First-principles data

Q: What does transition-state theory on r2SCAN+rVV10 give for the reaction HfCp2Me2 → Hf(C5H5)2Me* + Me* (HfCp2Me2 = bis(cyclopentadienyl)dimethylhafnium) at a full inhibitor layer of 3-hexyne (bound by hexyne → C6H9* + ½ H2; 3.4 per nm²), less one molecule per cell, on clean W(110) (1.48 nm² cell, gas at 10 Pa) (remark: not checked against measurements; from a constrained structure, not a true saddle; other bonds change too; with estimated vibrations)?
A: The log kb (base 10, backward reaction, s⁻¹) at 250 °C is -1.2.

Q: What does r2SCAN+rVV10 give for a free-standing (110) film of 6 cation layers cut from α-PbO2-type (Pbcn) TiO2 (indexed on a 4.5 × 5.5 × 4.9 Å cell, bare) (remark: not checked against measurements)?
A: The layer-resolved ECoN averaged over both slab faces, cation layer 1 from the surface is 5.1, the layer-resolved ECoN averaged over both slab faces, cation layer 2 from the surface is 5.7 and the layer-resolved ECoN averaged over both slab faces, cation layer 3 from the surface is 5.7.

Task: estimate the harmonic transition-state theory on optB88-vdW//rev-vdW-DF2 result for the splitting of surface-bound Mo(N(CH₃)₂)4 into the adsorbates Mo(CH₃NCH₂)(N(CH₃)₂)3 and H on the (110) face of molybdenum carrying 4.6 preadsorbed oxygen atoms per nm² (1.75 nm² cell) (remark: the same calculation in rev-vdW-DF2 missed its lab check on clean surfaces' barriers; may be too fast, as any rise to the separated fragments isn't counted).
Answer: log10(kf/s⁻¹) at 200 °C 8.3, log10(kf/s⁻¹) at 300 °C 9.1, log10(kf/s⁻¹) at 400 °C 9.6 and log10 of the reactive sticking coefficient at 300 °C, neglecting site blocking by the layer 0.0

Q: What does r²SCAN give for a regular O atom near the interface of HfO2/SiO2 on Si(001) (1.3 Å into the amorphous SiO2 from interface 1, the upper (001) face of Si against SiO2, total charge +1, reaction: H in a bond of the channel → H on the interface's O) (remark: one path at one site in one model; the reactants have a lower arrangement; only H's modes are counted; not checked against measurements)?
A: The ZPE correction to Ea,fwd with ordinary hydrogen (protium) is -0.082 eV, the ΔE_ZPE‡ (forward, D) is -0.058 eV, the zero-point vibrational energy correction to the reverse activation barrier, ordinary hydrogen (¹H) is -0.188 eV, the ΔZPE‡_rev (D) is -0.133 eV, the zero-point vibrational energy (ZPVE) correction to the energy of reaction, with H is 0.106 eV and the ΔE_ZPE (reaction, D) is 0.075 eV.

Task: estimate the r2SCAN + SOC + Boltzmann transport with a constant mean free path result for YPt2Si2 (space group I4/mmm) (r2SCAN structure) (remark: the same calculation in r2SCAN missed its lab check).
Answer: apparent carrier conc. n_Hall at 295 K (from magnitude of avg. RH) 4.64 ×10²² cm⁻³ and Hall mobility at 295 K normalized to a 1 nm mean free path 1.11 cm2/V·s

Task: estimate the DD-r2SCAN result for the Al_Zn–Li_Zn complex in IGZO (space group P2/m) (with its cations ordered, in its lowest form at each charge) (remark: not checked against measurements).
Answer: V_rel (q = +1, EF = VBM) -3.7 Å³ and charge-state +1 relaxation volume, Fermi level pinned to the conduction band edge -0.1 Å³

Q: What does B3LYP-D4/C-PCM give for the first transition state in the aqueous cleavage of the Si-N bond of Si(OH)3-NHSiF3 (a cluster model of silicon nitride) by acid hydrolysis with H3O⁺ (3 further explicit waters, etchant at 1 mol/L, associative path; at this point: Si-O forms)?
A: The Si–N(leaving group) distance is 1.880 angstrom, the magnitude of the imaginary wavenumber is 49 cm⁻¹, the length of the partially formed Si-O bond is 2.770 angstrom and the forming bond–leaving group bond angle is 169 degrees.

Task: estimate the PBE0-D3(BJ)//ωB97X-D3(BJ) result for CH₃Br → CH₃ + Br (gas phase) (remark: not checked against measurements).
Answer: bond dissociation energy at 0 K 2.94 eV

Q: What does HSE06 on r2SCAN geometries give for a Zn atom (neighbours O at 2.00, 2.06, 2.13 and 2.17 Å; H at 1.85 Å; nearest metal Ga at 3.01 Å; 1.85 Å from the defect) at interstitial H (charge 0; as H on metal; nearest metals Zn at 1.9 Å, Zn at 2.5 Å, Ga at 2.5 Å, Zn at 2.7 Å and Ga at 3.0 Å) in amorphous 1:3:2 indium-gallium-zinc oxide (remark: a learned potential made the glass; the structure isn't a minimum in HSE06; this form is never the stable one in HSE06)?
A: The atomic s spin population ρs in the PAW sphere is -0.002 electrons, the np↑ − np↓ within the atomic PAW sphere is 0.016 electrons and the on-site d spin population (PAW sphere) is 0.039 electrons.

Q: What does HSE06-D3(BJ)//r2SCAN+rVV10 give for the reaction O-SiMe3* + NH3 → O-H* + SiMe3(NH2) (inhibitor's displacement; following O-H* + SiMe3(NMe2) → O-SiMe3* + HNMe2; the grafted Si is bonded to one O of the surface) on hydroxyl-terminated α-Al₂O₃(0001), 15.3 bridging OH per nm² (1.37 nm² cell) (remark: not checked against measurements)?
A: The activation barrier relative to the adsorbed state is 2.26 eV, the transition-state energy relative to the separated reactants is 1.77 eV and the reverse barrier from the adsorbed products is 1.94 eV.

Q: What does DD-RSH-CAM give for the Cuᵢ defect in rhombohedral LN (space group R3c) (remark: a lower state may be missing; less sure for a partly filled d or f shell; a charge may not be stable; the guest may have taken a host atom's site; this method missed its lab check)?
A: The (3+/2+) triple donor level above the valence band is 1.72 eV and the (3+/2+) triple donor level below the conduction band is 4.58 eV.

Q: What does ωB97X-D3(BJ) give for gaseous CoCl(CO)3⁻ (doublet, anion of: tricarbonylchlorocobalt)?
A: The ZPE correction is 0.656 eV, the ω_min (harmonic) is 47 cm⁻¹ and the largest harmonic wavenumber is 2108 cm⁻¹.

Q: What does B3LYP-D4/C-PCM give for the second intermediate in the aqueous cleavage of the Si-F bond of Si(OH)F2-F by acid hydrolysis with H3O⁺ (3 further explicit waters, etchant at 1 mol/L, associative path; at this point: adduct)?
A: The Si–F(leaving group) distance is 1.692 angstrom.

Task: estimate the r2SCAN + transition-state theory with a kT/h prefactor result for a Si dangling bond with three Si back-bonds in the near-interface region of Si(001) covered by Al₂O₃ (0.9 Å into the Si from interface 1, the upper (001) face of Si against Al2O3, total charge 0, reaction: Si• + H2O → Si-OH + H) (remark: one path at one site in one model; the bonds that change differ from those named; the released atom ends up bonded, not free; not checked against measurements).
Answer: decadic logarithm of the ZPVE-corrected rate constant of the reverse reaction in s⁻¹ at 125 °C -10.1 and decadic logarithm of the ZPVE-corrected rate constant of the reverse reaction in s⁻¹ at 400 °C -0.5

Q: What does r2SCAN+rVV10 give for MoCl5 adsorbed on a full inhibitor layer of pivalic acid (bound by tBuCOOH + OH* → C5H9O2* + H2O; 2.8 per nm²) on amorphous SiO₂ film surface with an areal OH density of 4.1/nm² (1.45 nm² cell) (remark: one patch of a glass that a learned potential made; the slab has a lower form)?
A: The nearest-neighbour distance from the molecule's Cl to surface H is 2.25 angstrom, the shortest distance from the molecule's Mo to an inhibitor's O is 2.11 angstrom, the z-position of the precursor Mo relative to the top heavy atom of the undisturbed layer is -1.4 angstrom and the Bader charge of the adsorbate is -0.12 e.

Q: What does r²SCAN give for B-doped Si₃Ge (P-4m2, 1.5×10²¹ cm⁻³, 4.17% of Si sites substituted) (ordered alloy, periodic array of neutral dopants, site beside 4 Si, at the undoped r2SCAN lattice, site symmetry -42m, no spin-orbit coupling) (remark: the same calculation in HSE06 missed its lab check; another form is close in energy, and other methods may prefer it)?
A: The m*h,opt is 0.375 m_e and the intraband plasma frequency is 2.35 eV.

Q: What does r2SCAN with HSE06 band edges + a polaron self-interaction correction give for interstitial Al in B-Nb2O5 (space group C2/c) (in the growth that favours it most, with chemical potentials relative to the elements of -3.64 eV for Al) (remark: a lower state may be missing; not checked against measurements)?
A: The energy of formation for net charge +2 with the electron chemical potential at the VBM is -5.90 eV.

Task: estimate the HSE06 on r2SCAN geometries result for an O atom (bonded to 1 In, 1 Ga and 2 Zn; 3.38 Å from the defect) at an O vacancy (charge 0; the missing O was bonded to 2 In and 1 Zn; nearest metals Zn at 1.7 Å, In at 1.9 Å, In at 2.1 Å, In at 3.3 Å and Zn at 3.5 Å) in amorphous 2:1:3 indium-gallium-zinc oxide (remark: such values missed their lab check; a learned potential made the glass; it may ionize in a larger cell).
Answer: ¹⁷O quadrupolar coupling constant C_Q -1.62 MHz

Q: What does ωB97M-V/SMD//B3LYP-D4 with 12 explicit outer waters give for the water-solvated [CrO₂Cl₂(H₂O)₂] complex (octahedral, singlet)?
A: The total outer-water charge (IAO) is 0.16 e.

Task: estimate the rev-vdW-DF2 result for BH₃ on F-precovered Ru(0001) (11.8 F/nm²) (1.02 nm² cell).
Answer: q_Bader(ads) -0.03 e, change in surface work function after adsorption 0.04 eV and upper end of the adsorbate's harmonic vibrational spectrum 2151 cm⁻¹

Task: estimate the r²SCAN result for the C_O–Ti_Hf complex in monoclinic hafnia (space group P2₁/c) (charge +4, at a 3-fold site of O, C1 symmetry, local vibrational mode: the 3rd highest of 3) (remark: may lie within the host's longitudinal optical band).
Answer: squared amplitude of the normalised mass-weighted eigenvector on one O atom at a distance of 1.34 Å from the defect C 0.43, squared amplitude of the normalised mass-weighted eigenvector on one O atom at a distance of 1.29 Å from the defect C 0.39 and fraction of the mode's kinetic energy localized on the defect's C atom 0.12

Task: estimate the optB88-vdW//rev-vdW-DF2 result for an adlayer of atomic O on Si-terminated IrSi(011) (axes b < a < c) (1.57 nm² cell) (remark: not checked against measurements; the surface itself rearranges; at best metastable in rev-vdW-DF2; may be far too high, as forms that rebuild the surface were set aside).
Answer: adlayer formation energy per adsorbate at 12.7/nm², with gas-phase O₂ as the reference state -2.48 eV, adlayer formation energy per adsorbate at 13.3/nm², with gas-phase O₂ as the reference state -2.49 eV and adlayer formation energy per adsorbate at 15.3/nm², with gas-phase O₂ as the reference state -2.06 eV

Task: estimate the DD-r2SCAN result for the Se_Si defect in diamond cubic silicon (space group Fd3̄m) (in its lowest form at each charge).
Answer: (2+/+) double donor level above the valence band 0.43 eV, pressure coefficient of ε(+2/+1) − EV -1 meV/GPa and pressure coefficient of the (+2/+1) transition level relative to the conduction band, as depth below the CBM -16 meV/GPa
Measurements on Si (Fd-3m) find a defect level below the conduction band of 306.6 meV (for Se, double donor, neutral Se0 (0/+), isolated Se, B-center, infrared absorption).

Task: estimate the ωB97M-V//PBE0-D3(BJ) result for the gas-phase reaction Al(CH3CH(CH2)CH3)2(Me-amd) → AlH(CH3CH(CH2)CH3)(Me-amd) + CH3C(CH2)CH3 (Me-amd: N,N'-dimethylacetamidinate) (remark: not checked against measurements).
Answer: reaction enthalpy at 298 K 105.6 kJ/mol